1. aqueous-phase reaction of Si(OH)<sub>3</sub>-OH with water that breaks the Si–O bond, associative pathway in pure water, 3 extra explicit H2O: ωB97M-V/SMD//B3LYP-D4 (remark: this method missed its lab check) Gibbs energy of the reactant complex relative to the separated reactants (25 °C) 11.6 kJ/mol, Gibbs energy of the first intermediate relative to the separated reactants (adduct, 25 °C) 56.6 kJ/mol, Gibbs energy of the second intermediate relative to the separated reactants (adduct, 25 °C) 93.1 kJ/mol, Gibbs energy of the third intermediate relative to the separated reactants (adduct, 25 °C) 57.9 kJ/mol, Gibbs energy of the fourth transition state relative to the separated reactants (Si-O breaks, 25 °C) 58.8 kJ/mol, Gibbs energy of the product complex relative to the separated reactants (25 °C) 9.7 kJ/mol
2. cleavage of the Si–O bond by aqueous F⁻ in the Si(OH)<sub>3</sub>-OSi(OH)<sub>3</sub> cluster model of SiO<sub>2</sub>, 1 M etchant, 6 more waters treated explicitly, associative channel: ωB97M-V/SMD//B3LYP-D4 (remark: this method missed its lab check) Gibbs energy of the reactant complex relative to the separated reactants (25 °C) -19.7 kJ/mol, Gibbs energy of the first transition state relative to the separated reactants (Si-F forms, 25 °C) 15.5 kJ/mol, Gibbs energy of the intermediate relative to the separated reactants (adduct, 25 °C) 9.0 kJ/mol, Gibbs energy of the second transition state relative to the separated reactants (Si-O breaks, 25 °C) 34.2 kJ/mol, Gibbs energy of the product complex relative to the separated reactants (25 °C) 6.4 kJ/mol
3. F⁻-induced scission of the Si-Cl bond of the halogen-etched Si model cluster Si(SiH<sub>3</sub>)<sub>3</sub>-Cl in water, no further explicit waters, etchant at 1 mol/L, direct path with no adduct: ωB97M-V/C-PCM//B3LYP-D4 (remark: this method missed its lab check; with so few waters the separated reactants lie too high, so the etchant seems too reactive) Gibbs energy of the reactant complex relative to the separated reactants (25 °C) 16.2 kJ/mol, Gibbs energy of the product complex relative to the separated reactants (25 °C) -118.3 kJ/mol
4. Si–C bond cleavage in SiF<sub>3</sub>-CH<sub>2</sub>SiH<sub>3</sub> (SiC or SiCO cluster model) via acid hydrolysis with H<sub>3</sub>O⁺ in water, 1 M etchant, 3 more waters treated explicitly, associative channel: r²SCAN-D4/SMD//B3LYP-D4 (remark: this method missed its lab check; probably too high, as the hydronium must stay beside the bond) Gibbs energy of the reactant complex relative to the separated reactants (25 °C) 36.8 kJ/mol, Gibbs energy of the intermediate relative to the separated reactants (adduct, 25 °C) 65.1 kJ/mol, Gibbs energy of the second transition state relative to the separated reactants (Si-O forms, Si-C breaks and 3 H transfers, 25 °C) 165.6 kJ/mol, Gibbs energy of the product complex relative to the separated reactants (25 °C) -30.6 kJ/mol
5. Ge-N scission by HF<sub>2</sub>⁻ at an oxidized Ge nitride surface (aqueous, cluster model Ge(OH)<sub>3</sub>-NHGe(OH)<sub>3</sub>), 1 M etchant, 3 more waters treated explicitly, associative channel: PBE0-D3(BJ)/SMD//B3LYP-D4 (remark: this method missed its lab check) Gibbs energy of the reactant complex relative to the separated reactants (25 °C) 8.7 kJ/mol, Gibbs energy of the first intermediate relative to the separated reactants (adduct, 25 °C) 3.1 kJ/mol, Gibbs energy of the second transition state relative to the separated reactants (H transfer, 25 °C) 18.4 kJ/mol, Gibbs energy of the second intermediate relative to the separated reactants (adduct, 25 °C) -19.3 kJ/mol, Gibbs energy of the third transition state relative to the separated reactants (Ge-N breaks, 25 °C) 8.2 kJ/mol, Gibbs energy of the product complex relative to the separated reactants (25 °C) -10.7 kJ/mol
6. aqueous-phase scission of the silicon–germanium bond in Si(GeH<sub>3</sub>)<sub>3</sub>-GeH<sub>3</sub> (a molecular model for SiGe) by the OH⁻ ion, 1 M etchant, 3 more waters treated explicitly, associative channel: r²SCAN-D4/SMD//B3LYP-D4 (remark: this method missed its lab check) Gibbs energy of the reactant complex relative to the separated reactants (25 °C) 28.7 kJ/mol, Gibbs energy of the first transition state relative to the separated reactants (Si-O forms, 25 °C) 56.8 kJ/mol, Gibbs energy of the first intermediate relative to the separated reactants (adduct, 25 °C) 39.6 kJ/mol, Gibbs energy of the second intermediate relative to the separated reactants (with the bond broken and a new group on the center, 25 °C) 35.7 kJ/mol, Gibbs energy of the third transition state relative to the separated reactants (H transfer, 25 °C) 30.5 kJ/mol, Gibbs energy of the product complex relative to the separated reactants (25 °C) -41.3 kJ/mol
7. aqueous cleavage of the Si-O bond of SiF3-OSO2OH (a cluster model of SiO2 in sulfuric acid) by H3PO4, 1 M etchant, 3 more waters treated explicitly, associative channel: ωB97M-V/C-PCM//B3LYP-D4 (remark: this method missed its lab check) Gibbs energy of the reactant complex relative to the separated reactants (25 °C) -31.5 kJ/mol, Gibbs energy of the first transition state relative to the separated reactants (Si-O forms, 25 °C) -20.4 kJ/mol, Gibbs energy of the first intermediate relative to the separated reactants (adduct, 25 °C) -46.7 kJ/mol, Gibbs energy of the second transition state relative to the separated reactants (Si-O forms, 25 °C) -21.6 kJ/mol, Gibbs energy of the second intermediate relative to the separated reactants (adduct, 25 °C) -53.3 kJ/mol, Gibbs energy of the third transition state relative to the separated reactants (Si-O breaks and H transfer, 25 °C) -14.0 kJ/mol
8. the aqueous cleavage of the Nb-O bond of NbO(OH)2-ONbO(OH)2 (a cluster model of Nb2O5) by F⁻, 3 further explicit waters, etchant at 1 mol/L, a path on which the metal first binds the new group: r²SCAN-D4/SMD//B3LYP-D4 (remark: this method missed its lab check; includes the metal's uptake of water; the metal may hold too few waters; forms with a further bridge, which can be much lower, were left out) Gibbs energy of the reactant complex relative to the separated reactants (25 °C) -12.8 kJ/mol, Gibbs energy of the first transition state relative to the separated reactants (Nb-F forms, 25 °C) -1.7 kJ/mol, Gibbs energy of the intermediate relative to the separated reactants (with the bond whole and a new group other than water on the metal, 25 °C) -45.9 kJ/mol, Gibbs energy of the second transition state relative to the separated reactants (Nb-O breaks, 25 °C) -1.1 kJ/mol, Gibbs energy of the product complex relative to the separated reactants (25 °C) -17.9 kJ/mol
9. Si–N bond-breaking reaction between H<sub>3</sub>PO<sub>4</sub> and Si(NH<sub>2</sub>)<sub>3</sub>-NHSiF<sub>3</sub> (silicon nitride in the cluster approximation) under aqueous conditions, 1 M etchant, 3 more waters treated explicitly, associative channel: r²SCAN-D4/SMD//B3LYP-D4 (remark: this method missed its lab check) Gibbs energy of the reactant complex relative to the separated reactants (25 °C) -15.2 kJ/mol, Gibbs energy of the first transition state relative to the separated reactants (Si-O forms, 25 °C) 14.6 kJ/mol, Gibbs energy of the first intermediate relative to the separated reactants (adduct, 25 °C) 11.1 kJ/mol, Gibbs energy of the second transition state relative to the separated reactants (3 H transfers, 25 °C) 5.0 kJ/mol, Gibbs energy of the second intermediate relative to the separated reactants (adduct, 25 °C) -50.6 kJ/mol, Gibbs energy of the third transition state relative to the separated reactants (H transfer, 25 °C) 0.9 kJ/mol
10. the aqueous oxidation of the Si-Si bond of Si(SiH3)F2-SiH3 (a cluster model of silicon) by peracetic acid, 3 further explicit waters, etchant at 1 mol/L, multistep oxidation: ωB97M-V/C-PCM//B3LYP-D4 (remark: this method missed its lab check) Gibbs energy of the reactant complex relative to the separated reactants (25 °C) 27.8 kJ/mol, Gibbs energy of the first transition state relative to the separated reactants (Si-O forms and H transfer, 25 °C) 44.8 kJ/mol, Gibbs energy of the intermediate relative to the separated reactants (adduct, 25 °C) 45.1 kJ/mol, Gibbs energy of the second transition state relative to the separated reactants (Si-O forms, Si-Si breaks and O-O breaks, 25 °C) 72.2 kJ/mol, Gibbs energy of the product complex relative to the separated reactants (25 °C) -529.6 kJ/mol
11. aqueous cleavage of the Si-O bond of SiF3-OSO2OH (a cluster model of SiO2 in sulfuric acid) by water (helped by H3PO4), 1 M etchant, 3 more waters treated explicitly, associative channel: PBE0-D3(BJ)/SMD//B3LYP-D4 (remark: this method missed its lab check) Gibbs energy of the reactant complex relative to the separated reactants (25 °C) -53.3 kJ/mol, Gibbs energy of the first transition state relative to the separated reactants (Si-O forms, 25 °C) -35.3 kJ/mol, Gibbs energy of the first intermediate relative to the separated reactants (adduct, 25 °C) -59.6 kJ/mol, Gibbs energy of the second transition state relative to the separated reactants (Si-O forms, 25 °C) -28.3 kJ/mol, Gibbs energy of the second intermediate relative to the separated reactants (adduct, 25 °C) -59.7 kJ/mol, Gibbs energy of the third intermediate relative to the separated reactants (adduct, 25 °C) -46.0 kJ/mol
12. the aqueous cleavage of the Si-N bond of Si(NH2)2F-NHSiH3 (a cluster model of silicon nitride) by water (helped by NH3), 3 further explicit waters, etchant at 1 mol/L, associative path: r²SCAN-D4/SMD//B3LYP-D4 (remark: this method missed its lab check) Gibbs energy of the reactant complex relative to the separated reactants (25 °C) 23.3 kJ/mol, Gibbs energy of the first transition state relative to the separated reactants (Si-O forms and H transfer, 25 °C) 41.6 kJ/mol, Gibbs energy of the first intermediate relative to the separated reactants (adduct, 25 °C) 12.9 kJ/mol, Gibbs energy of the second intermediate relative to the separated reactants (adduct, 25 °C) -27.8 kJ/mol, Gibbs energy of the third intermediate relative to the separated reactants (adduct, 25 °C) -13.1 kJ/mol, Gibbs energy of the fourth transition state relative to the separated reactants (H transfer, 25 °C) 12.8 kJ/mol
13. SiH(GeH<sub>3</sub>)<sub>2</sub>-H + H2O (aqueous Si-H cleavage, SiGe cluster model), extra explicit H2O: 3, medium: pure water, mechanism: direct with no adduct: PBE0-D3(BJ)/SMD//B3LYP-D4 (remark: this method missed its lab check) Gibbs energy of the reactant complex relative to the separated reactants (25 °C) 17.7 kJ/mol, Gibbs energy of the transition state relative to the separated reactants (Si-O forms, Si-H breaks and 4 H transfers, 25 °C) 123.1 kJ/mol, Gibbs energy of the product complex relative to the separated reactants (25 °C) -24.5 kJ/mol
14. cleavage of the Si-N bond in Si(OH)<sub>3</sub>-NH<sub>2</sub> (a Si3N4 model cluster) by aqueous F⁻, 1 M etchant, 4 more waters treated explicitly, associative channel: r²SCAN-D4/SMD//B3LYP-D4 (remark: this method missed its lab check) Gibbs energy of the reactant complex relative to the separated reactants (25 °C) -0.6 kJ/mol, Gibbs energy of the first transition state relative to the separated reactants (Si-F forms, 25 °C) 35.9 kJ/mol, Gibbs energy of the first intermediate relative to the separated reactants (adduct, 25 °C) 20.1 kJ/mol, Gibbs energy of the second transition state relative to the separated reactants (H transfer, 25 °C) 24.8 kJ/mol, Gibbs energy of the second intermediate relative to the separated reactants (adduct, 25 °C) 5.4 kJ/mol, Gibbs energy of the third transition state relative to the separated reactants (H transfer, 25 °C) 3.8 kJ/mol
15. Zn-O bond cleavage in Zn(OH)(H<sub>2</sub>O)<sub>2</sub>-OGa(OH)<sub>2</sub>(H<sub>2</sub>O) (a cluster model for In, Ga, Zn or Sn oxides such as IGZO or ITO) by aqueous HCl, microsolvated by 3 additional H2O, c(preassociated etchant) = 1 mol/L, entering ligand first adds to the metal center: ωB97M-V/C-PCM//B3LYP-D4 (remark: this method missed its lab check; includes the metal's uptake of water; the metal may hold too few waters; forms with a further bridge, which can be much lower, were left out) Gibbs energy of the reactant complex relative to the separated reactants (25 °C) -79.2 kJ/mol, Gibbs energy of the first transition state relative to the separated reactants (Zn-Cl forms, 25 °C) -58.2 kJ/mol, Gibbs energy of the intermediate relative to the separated reactants (with the bond whole and a new group other than water on the metal, 25 °C) -91.6 kJ/mol, Gibbs energy of the second transition state relative to the separated reactants (Zn-O breaks, 25 °C) -75.8 kJ/mol, Gibbs energy of the product complex relative to the separated reactants (25 °C) -86.6 kJ/mol
16. splitting of the Si–N linkage of Si(OSiH<sub>3</sub>)<sub>2</sub>(OH)-NHSiH<sub>3</sub> (a molecular model of silicon oxynitride) by the F⁻ anion in aqueous media, 1 M etchant, 3 more waters treated explicitly, associative channel: ωB97M-V/C-PCM//B3LYP-D4 (remark: this method missed its lab check) Gibbs energy of the reactant complex relative to the separated reactants (25 °C) 22.1 kJ/mol, Gibbs energy of the first transition state relative to the separated reactants (Si-F forms, 25 °C) 36.1 kJ/mol, Gibbs energy of the first intermediate relative to the separated reactants (adduct, 25 °C) 18.5 kJ/mol, Gibbs energy of the second transition state relative to the separated reactants (H transfer, 25 °C) 61.3 kJ/mol, Gibbs energy of the second intermediate relative to the separated reactants (adduct, 25 °C) 52.7 kJ/mol, Gibbs energy of the third transition state relative to the separated reactants (H transfer, 25 °C) 55.4 kJ/mol
17. aqueous-phase hydrolysis of the Ge-O linkage by water in the GeCl<sub>2</sub>(OH)-OGeH<sub>3</sub> cluster representing GeO<sub>2</sub>, associative pathway in pure water, 3 extra explicit H2O: PBE0-D3(BJ)/SMD//B3LYP-D4 (remark: this method missed its lab check) Gibbs energy of the reactant complex relative to the separated reactants (25 °C) 11.6 kJ/mol, Gibbs energy of the first transition state relative to the separated reactants (Ge-O forms, 25 °C) 32.3 kJ/mol, Gibbs energy of the first intermediate relative to the separated reactants (adduct, 25 °C) 15.9 kJ/mol, Gibbs energy of the second transition state relative to the separated reactants (H transfer, 25 °C) 22.8 kJ/mol, Gibbs energy of the second intermediate relative to the separated reactants (adduct, 25 °C) 22.8 kJ/mol, Gibbs energy of the third intermediate relative to the separated reactants (adduct, 25 °C) 19.1 kJ/mol
18. aqueous cleavage of the In-O bond of In(OH)2(H2O)-OSn(OH)3 (a cluster model of an oxide of In, Ga, Zn or Sn, such as IGZO or ITO) by HF, 3 additional explicit H₂O, etchant at 1 mol L⁻¹, path starting with binding of the new group at the metal center: LC-ωPBE-D3(BJ)/SMD//B3LYP-D4 (remark: this method missed its lab check; includes the metal's uptake of water; the metal may hold too few waters; forms with a further bridge, which can be much lower, were left out) Gibbs energy of the reactant complex relative to the separated reactants (25 °C) -81.4 kJ/mol, Gibbs energy of the first transition state relative to the separated reactants (In-F forms, 25 °C) -55.1 kJ/mol, Gibbs energy of the intermediate relative to the separated reactants (with the bond whole and a new group other than water on the metal, 25 °C) -105.7 kJ/mol, Gibbs energy of the second transition state relative to the separated reactants (In-O breaks, 25 °C) -56.1 kJ/mol, Gibbs energy of the product complex relative to the separated reactants (25 °C) -72.4 kJ/mol
19. aqueous Si(OH)<sub>2</sub>F-H + F⁻ reaction (Si–H scission), 1 M etchant, 3 more waters treated explicitly, associative channel: PBE0-D3(BJ)/SMD//B3LYP-D4 (remark: this method missed its lab check) Gibbs energy of the reactant complex relative to the separated reactants (25 °C) 4.8 kJ/mol, Gibbs energy of the first transition state relative to the separated reactants (Si-F forms, 25 °C) 20.1 kJ/mol, Gibbs energy of the first intermediate relative to the separated reactants (adduct, 25 °C) 3.3 kJ/mol, Gibbs energy of the second transition state relative to the separated reactants (Si-H breaks, 25 °C) 68.0 kJ/mol, Gibbs energy of the second intermediate relative to the separated reactants (with the bond broken and a new group on the center, 25 °C) 51.6 kJ/mol, Gibbs energy of the third transition state relative to the separated reactants (2 H transfers, 25 °C) 51.1 kJ/mol
20. wet chemical oxidation of the Ge-Si bond in SiGe (cluster model Ge(SiH<sub>3</sub>)F<sub>2</sub>-SiH<sub>3</sub>) by HO<sub>2</sub>⁻ in water, stepwise oxidative pathway, 1 M etchant, 3 added explicit waters: ωB97M-V/C-PCM//B3LYP-D4 (remark: this method missed its lab check) Gibbs energy of the reactant complex relative to the separated reactants (25 °C) 3.6 kJ/mol, Gibbs energy of the first intermediate relative to the separated reactants (adduct, 25 °C) -40.6 kJ/mol, Gibbs energy of the second transition state relative to the separated reactants (Si-O forms, Ge-Si breaks and Ge-O breaks, 25 °C) 10.8 kJ/mol, Gibbs energy of the second intermediate relative to the separated reactants (with the bond broken and nothing in its place, 25 °C) -65.0 kJ/mol, Gibbs energy of the third transition state relative to the separated reactants (Ge-O forms and O-O breaks, 25 °C) -17.3 kJ/mol, Gibbs energy of the product complex relative to the separated reactants (25 °C) -515.1 kJ/mol
21. Si–C bond cleavage by HF in the low-k organosilicate cluster model Si(OSiH<sub>3</sub>)<sub>3</sub>-CH<sub>3</sub> in aqueous solution, direct mechanism with no adduct intermediate, 3 additional explicit waters, etchant concentration 1 mol/L: ωB97M-V/SMD//B3LYP-D4 (remark: this method missed its lab check) Gibbs energy of the reactant complex relative to the separated reactants (25 °C) 33.2 kJ/mol, Gibbs energy of the transition state relative to the separated reactants (Si-F forms, Si-C breaks and 4 H transfers, 25 °C) 174.9 kJ/mol, Gibbs energy of the product complex relative to the separated reactants (25 °C) -71.2 kJ/mol
22. cleavage of the Zr-N bond by aqueous F⁻ in the ZrF<sub>3</sub>-NHZr(OH)<sub>3</sub> cluster model of an oxidized Zr nitride surface, 3 additional explicit H₂O, etchant at 1 mol L⁻¹, path starting with binding of the new group at the metal center: ωB97M-V/SMD//B3LYP-D4 (remark: this method missed its lab check; includes the metal's uptake of water; the metal may hold too few waters; forms with a further bridge, which can be much lower, were left out) Gibbs energy of the reactant complex relative to the separated reactants (25 °C) -143.4 kJ/mol, Gibbs energy of the first transition state relative to the separated reactants (Zr-F forms, 25 °C) -129.0 kJ/mol, Gibbs energy of the intermediate relative to the separated reactants (with the bond whole and a new group other than water on the metal, 25 °C) -207.6 kJ/mol, Gibbs energy of the second transition state relative to the separated reactants (Zr-N breaks, 25 °C) -123.6 kJ/mol, Gibbs energy of the product complex relative to the separated reactants (25 °C) -224.4 kJ/mol
23. Si-N hydrolysis step in acidic wet etching of SiCN (modeled by the Si(OH)<sub>3</sub>-NHSi(CH<sub>3</sub>)<sub>3</sub> cluster) with aqueous H<sub>3</sub>O⁺, 1 M etchant, 3 more waters treated explicitly, associative channel: LC-ωPBE-D3(BJ)/SMD//B3LYP-D4 (remark: this method missed its lab check) Gibbs energy of the reactant complex relative to the separated reactants (25 °C) 0.6 kJ/mol, Gibbs energy of the intermediate relative to the separated reactants (adduct, 25 °C) 15.2 kJ/mol, Gibbs energy of the second transition state relative to the separated reactants (Si-N breaks and 2 H transfers, 25 °C) 41.5 kJ/mol, Gibbs energy of the product complex relative to the separated reactants (25 °C) -56.0 kJ/mol
24. cleavage of the Si-N bond in SiF<sub>3</sub>-NHSiH<sub>3</sub> (a Si3N4 model cluster) by aqueous F⁻, 1 further explicit water, etchant at 1 mol/L, associative path: PBE0-D3(BJ)/SMD//B3LYP-D4 (remark: this method missed its lab check; with so few waters the separated reactants lie too high, so the etchant seems too reactive) Gibbs energy of the reactant complex relative to the separated reactants (25 °C) -0.5 kJ/mol, Gibbs energy of the first transition state relative to the separated reactants (Si-F forms, 25 °C) 9.2 kJ/mol, Gibbs energy of the first intermediate relative to the separated reactants (adduct, 25 °C) -68.9 kJ/mol, Gibbs energy of the second transition state relative to the separated reactants (Si-O forms and H transfer, 25 °C) -2.3 kJ/mol, Gibbs energy of the second intermediate relative to the separated reactants (adduct, 25 °C) -74.8 kJ/mol, Gibbs energy of the third transition state relative to the separated reactants (Si-N breaks, 25 °C) -59.7 kJ/mol
25. the aqueous cleavage of the Si-N bond of Si(NH2)2(OH)-NHSiH3 (a cluster model of silicon nitride) by water, 3 further explicit waters, in pure water, associative path: LC-ωPBE-D3(BJ)/SMD//B3LYP-D4 (remark: this method missed its lab check) Gibbs energy of the reactant complex relative to the separated reactants (25 °C) 20.0 kJ/mol, Gibbs energy of the first transition state relative to the separated reactants (Si-O forms, 25 °C) 58.1 kJ/mol, Gibbs energy of the first intermediate relative to the separated reactants (adduct, 25 °C) 53.2 kJ/mol, Gibbs energy of the second intermediate relative to the separated reactants (adduct, 25 °C) -6.0 kJ/mol, Gibbs energy of the third transition state relative to the separated reactants (H transfer, 25 °C) 25.8 kJ/mol, Gibbs energy of the third intermediate relative to the separated reactants (adduct, 25 °C) 24.7 kJ/mol
26. the aqueous cleavage of the Si-O bond of Si(CH3)2(OH)-OSi(OH)3 (a cluster model of a low-k organosilicate) by HF2⁻, 3 further explicit waters, etchant at 1 mol/L, direct path with no adduct: PBE0-D3(BJ)/SMD//B3LYP-D4 (remark: this method missed its lab check) Gibbs energy of the reactant complex relative to the separated reactants (25 °C) -3.6 kJ/mol, Gibbs energy of the transition state relative to the separated reactants (Si-F forms, Si-O breaks and H transfer, 25 °C) 86.1 kJ/mol, Gibbs energy of the product complex relative to the separated reactants (25 °C) 4.2 kJ/mol
27. attack of OH⁻ on Si(OH)<sub>3</sub>-CH<sub>2</sub>SiH<sub>3</sub> (a cluster representing SiC or SiCO) with Si–C cleavage in water, 1 M etchant, 6 more waters treated explicitly, associative channel: ωB97M-V/SMD//B3LYP-D4 (remark: this method missed its lab check) Gibbs energy of the reactant complex relative to the separated reactants (25 °C) -18.5 kJ/mol, Gibbs energy of the first transition state relative to the separated reactants (Si-O forms, 25 °C) 43.6 kJ/mol, Gibbs energy of the intermediate relative to the separated reactants (adduct, 25 °C) 25.4 kJ/mol, Gibbs energy of the second transition state relative to the separated reactants (Si-C breaks and H transfer, 25 °C) 92.1 kJ/mol, Gibbs energy of the product complex relative to the separated reactants (25 °C) -91.5 kJ/mol
28. the aqueous cleavage of the B-O bond of [B(OH)F2-OSiH3]⁻ (a cluster model of borosilicate glass) by OH⁻, 3 further explicit waters, etchant at 1 mol/L, dissociative path: r²SCAN-D4/SMD//B3LYP-D4 (remark: this method missed its lab check; continuum solvation is poor at so high a charge) Gibbs energy of the reactant complex relative to the separated reactants (25 °C) 25.2 kJ/mol, Gibbs energy of the first transition state relative to the separated reactants (B-O breaks, 25 °C) 79.8 kJ/mol, Gibbs energy of the intermediate relative to the separated reactants (with the bond broken and nothing in its place, 25 °C) 63.5 kJ/mol, Gibbs energy of the second transition state relative to the separated reactants (B-O forms and H transfer, 25 °C) 80.7 kJ/mol, Gibbs energy of the product complex relative to the separated reactants (25 °C) 3.3 kJ/mol
29. acid hydrolysis of the B-O bond in B(OH)<sub>2</sub>-OSi(OH)<sub>3</sub> (a borosilicate glass cluster model) with H<sub>3</sub>O⁺ in aqueous solution, no further explicit waters, etchant at 1 mol/L, associative path: PBE0-D3(BJ)/SMD//B3LYP-D4 (remark: this method missed its lab check; with so few waters the separated reactants lie too high, so the etchant seems too reactive) Gibbs energy of the reactant complex relative to the separated reactants (25 °C) -18.8 kJ/mol, Gibbs energy of the first transition state relative to the separated reactants (B-O forms, 25 °C) 68.4 kJ/mol, Gibbs energy of the intermediate relative to the separated reactants (adduct, 25 °C) 50.0 kJ/mol, Gibbs energy of the product complex relative to the separated reactants (25 °C) 7.5 kJ/mol
30. the aqueous cleavage of the Sn-O bond of Sn(OH)3-OSn(OH)3 (a cluster model of SnO2) by HF2⁻, no further explicit waters, etchant at 1 mol/L, a path on which the metal first binds the new group: PBE0-D3(BJ)/SMD//B3LYP-D4 (remark: this method missed its lab check; includes the metal's uptake of water; the metal may hold too few waters; with so few waters the separated reactants lie too high, so the etchant seems too reactive; forms with a further bridge, which can be much lower, were left out) Gibbs energy of the reactant complex relative to the separated reactants (25 °C) -15.6 kJ/mol, Gibbs energy of the first transition state relative to the separated reactants (Sn-F forms and H transfer, 25 °C) -6.2 kJ/mol, Gibbs energy of the intermediate relative to the separated reactants (with the bond whole and a new group other than water on the metal, 25 °C) -52.8 kJ/mol, Gibbs energy of the second transition state relative to the separated reactants (Sn-O breaks and H transfer, 25 °C) 14.8 kJ/mol, Gibbs energy of the product complex relative to the separated reactants (25 °C) -66.4 kJ/mol
31. aqueous cleavage of the Si-Si bond of SiH2(OH)-SiH2BH3⁻ (a cluster model of boron-doped silicon) by OH⁻, 1 M etchant, 3 more waters treated explicitly, associative channel: ωB97M-V/C-PCM//B3LYP-D4 (remark: this method missed its lab check; continuum solvation is poor at so high a charge) Gibbs energy of the reactant complex relative to the separated reactants (25 °C) 1.6 kJ/mol, Gibbs energy of the first transition state relative to the separated reactants (Si-O forms and H transfer, 25 °C) 51.0 kJ/mol, Gibbs energy of the first intermediate relative to the separated reactants (adduct, 25 °C) 36.5 kJ/mol, Gibbs energy of the second transition state relative to the separated reactants (Si-Si breaks, 25 °C) 91.3 kJ/mol, Gibbs energy of the second intermediate relative to the separated reactants (with the bond broken and a new group on the center, 25 °C) 63.0 kJ/mol, Gibbs energy of the third transition state relative to the separated reactants (H transfer, 25 °C) 65.7 kJ/mol
32. HCl-induced splitting of GeH<sub>2</sub>(OH)-TeGeH<sub>3</sub> (GeTe model cluster) at its Ge–Te bond under aqueous conditions, direct mechanism with no adduct intermediate, 3 additional explicit waters, preformed etchant complex at 1 mol/L: ωB97M-V/C-PCM//B3LYP-D4 (remark: this method missed its lab check) Gibbs energy of the reactant complex relative to the separated reactants (25 °C) 20.8 kJ/mol, Gibbs energy of the transition state relative to the separated reactants (Ge-Cl forms and Ge-Te breaks, 25 °C) 64.5 kJ/mol, Gibbs energy of the product complex relative to the separated reactants (25 °C) 35.3 kJ/mol